Crystal	Space group	Case	Functional	Remark	Surface energy [J/m²]
Ti3MoPt	Cmcm	(001) surface, 8.8 Å film	SevenNet-0 (machine-learned potential)	-	1.78
Cu2NiPd3	No. 123	(110) face, 4.1 Å thick layer	HSE	doubtful: it includes the strain energy of another functional's geometry	1.30
CCr2Si2Y2	No. 12	(100) face, 4.3 Å thick layer	SevenNet-0 (machine-learned potential)	-	2.22
Cd4HgSeTe4	No. 8	(010) face, 9.1 Å thick layer	TM	doubtful: it includes the strain energy of another functional's geometry	0.25